DFT results

Task: estimate the DFT-PBEsol result for the (110) surface of ScInZnSe3 (Cmcm) (3.7 Å film).
Answer: E$_{surf}$ 0.58 J m⁻²

Q: What does hybrid DFT (HSE06) give for Ti$_{5}$Co$_{6}$Cu (0 0 1) (No. 71) (12.1 Å thin film) (remark: doubtful: it includes the strain energy of another functional's geometry)?
A: The E$_{surf}$ is 2.48 J m⁻².

Q: What does DFT (LDA) give for the (100) surface of RuAl2 (Fddd) (5.9 Å film) (remark: doubtful: it includes the strain energy of another functional's geometry)?
A: The E$_{surf}$ is 2.61 J m⁻².

Task: estimate the r2SCAN+SOC result for Ca$_{2}$RhZn$_{3}$ (10-10) (No. 194) (9.2 Å thin film) (remark: doubtful: it includes the strain energy of another functional's geometry).
Answer: E$_{surf}$ 0.79 J m⁻²